First-principles data

With r2SCAN, we obtain for an O atom (neighbours Ga at 1.88 Å (which has 4 O), Ga at 2.00 Å (5 O), In at 2.18 Å (5 O), In at 2.28 Å (5 O); 2.24 Å from the defect) at an O vacancy (charge 0; the missing O was bonded to 3 In; nearest metals In at 1.7 Å, In at 2.1 Å, In at 2.4 Å, Ga at 2.9 Å and Ga at 3.5 Å) in a-InGaZnO4 model prepared by cooling at 3 K/ps (remark: not checked against measurements; a learned potential made the glass; with the core hole its sign may differ) an initial-state oxygen 1s core-electron binding energy minus its mean value in the film without defects of 0.61 eV and an initial-state O 1s core-level binding energy shift relative to the same atom in the defect-free structure of 0.85 eV.